Calculated properties

formula  case  theory  remark  initial-state O 1s core-level shift (CLS) from the mean O binding energy in the defect-free film [eV]  O 1s BE shift (initial state only, same atom, defective minus pristine) [eV]
amorphous Ga₂O₃  O atom (bonded to 3 Ga; 3.53 Å from the defect) at an O vacancy (charge +2; the missing O was bonded to 3 Ga; nearest metals Ga at 2.3 Å, Ga at 2.4 Å, Ga at 2.7 Å, Ga at 3.0 Å and Ga at 3.3 Å)  DFT-r2SCAN  not checked against measurements; a learned potential made the glass; without the cell's charged background, about 0.2 eV higher per unit of positive charge; with the core hole its sign may differ  0.09  0.07